First-principles data

DFT (r2SCAN) gives the hexagonal TiPdGe (101̄0) surface in P6₃mc (10.9 Å film) a density of states within about 0.2 eV of the Fermi level of 0.701 states/eV per atom. hybrid DFT (HSE06) gives neutral Va_Ba (site 1 of 4) in triclinic Ba₈SrPt₄ in P1̄ (26-atom cell) a density of states within about 0.4 eV of the Fermi level of 0.598 states/eV per atom. AM05 predicts that orthorhombic Hf₂ZrAlN in Cmc2₁ has a density of states within about 0.4 eV of the Fermi level of 0.543 states/eV per atom. DFT (r2SCAN) predicts that HgAl2SnO6 in R-3 has a formation energy of -2.18 eV per atom. DFT (r2SCAN) predicts that orthorhombic IrCuAl₂ in Cmme has a density of states within about 0.2 eV of the Fermi level of 0.074 states/eV per atom. DFT-PBEsol gives the (010) surface of SrSiO3 in Pna21 (5.6 Å film) a surface energy of 0.59 J/m². DFT (r2SCAN) predicts that Ca6Zn5Sn in Immm has a bulk modulus of 38 GPa. DFT (r2SCAN) predicts that F_O in a sheet of GeO (1 in 16) has a lattice constant a of 2.935 Å, a lattice constant b of 4.379 Å, a height between the outermost atoms of 3.129 Å and a change in area per atom of 0.238 %. PET-OMAD-S (machine-learned potential) gives monoclinic Ca₄IrCu in C2/c a formation energy of -0.19 eV per atom. N12 predicts that neutral Ptᵢ in trigonal RaPtBiO₆ in P312 (27-atom cell, from the pure elements) (remark: doubtful: it includes the strain energy of another functional's geometry) has a formation energy of 2.77 eV. HSE06+D3 gives a sheet of MgAu2F8 in C2/m (2 layers) a mean distance to the nearest neighbour of 1.925 Å, a height between the outermost atoms of 8.418 Å and a mean spacing of the layers of 5.425 Å. DFT (r2SCAN) predicts that Nb substituting for Ta in Ta2Pd3 in I4/mmm (1 in 10) has a substitution energy of -0.05 eV. DFT (r2SCAN) predicts that Cl_O in spinel Mg₂VO₄ (12.5% Cl) has a lattice constant a of 8.576 Å, a mean distance from the doped site to its nearest neighbour of 2.277 Å and a change in volume per atom of 9.176 %. HSE03 gives the orthorhombic La₂Cu₂O₅ (100) surface in Pbam (5.4 Å film) (remark: doubtful: it includes the strain energy of another functional's geometry) a surface energy of 1.38 J/m². PET-OMAD-S (machine-learned potential) gives hexagonal V₄InC₂Sb in P6̄m2 a volume of 13.1 Å³ per atom. rVV10 predicts that a two-dimensional structure of monoclinic HPbOI in C2/m (3 layers) has an electron affinity of 3.90 eV. MACE-MPA-0 (machine-learned potential) predicts that Sb_Cr in tetragonal CrPt₅P in P4/mmm (1 in 4) has a substitution energy of 0.10 eV. HISS predicts that the monoclinic SrZnSn₂ (010) surface in P2₁/m (13.5 Å film) has a work function of 3.86 eV. DFT (LDA) gives tetragonal HfGeO₄ in I4₁/amd a formation energy of -2.97 eV per atom. DFT (LDA) predicts that Ta_Zr (site 1 of 2) in monoclinic Zr₃MoRu₂Si₃ in Cm (1 in 9) has a density of states within about 0.4 eV of the Fermi level of 0.403 states/eV per atom. WC gives orthorhombic ScAsTe in Pnma (remark: doubtful: it includes the strain energy of another functional's geometry) a formation energy of -1.09 eV per atom. r2SCAN-L predicts that GdNi4In in F-43m has a density of states within about 0.4 eV of the Fermi level of 0.754 states/eV per atom, a spin polarisation near the Fermi level of 0.26 % and a largest spin moment on one atom of 6.734 μB. DFT (r2SCAN) gives tetragonal BaAg₂Zn₂ in I4/mmm a formation energy of -0.20 eV per atom. EAM (force field) gives monoclinic Ti₃Mo₅ in C2/m a bulk modulus of 186 GPa. SCAN+rVV10 predicts that the tetragonal SrAg₂Al₂ (100) surface in I4/mmm (4.3 Å film) has a work function of 3.41 eV. DFT-PBEsol gives the GdFeO3-type BiRhO₃ (001) surface (8.0 Å film) (remark: doubtful: the gap is so narrow that the bands may be crossed or inverted) a calculated smallest direct gap of 0.189 eV. r2SCAN+SOC predicts that the tetragonal SrMgAg (100) surface in P4/nmm (9.1 Å film) has a work function of 2.97 eV. DFT (r2SCAN) predicts that the tetragonal Zn₂SiO₄ (100) surface in I4̄2m (9.4 Å film) has an ionization energy of 8.03 eV. DFT (r2SCAN) gives orthorhombic Sc₃Te₄ in Pbam a density of states within about 0.4 eV of the Fermi level of 0.382 states/eV per atom. DFT (r2SCAN) predicts that the orthorhombic CdHg₂S₃ (100) surface in Cmc2₁ (18.6 Å film) has a calculated smallest direct gap of 1.034 eV. HISS gives the trigonal Ni₂Ag₂In₅Bi (112̄0) surface in P3m1 (6.8 Å film) a density of states within about 0.2 eV of the Fermi level of 0.326 states/eV per atom. rev-vdW-DF2 gives Ba2Pb in Pnma a calculated band gap of 0.00 eV.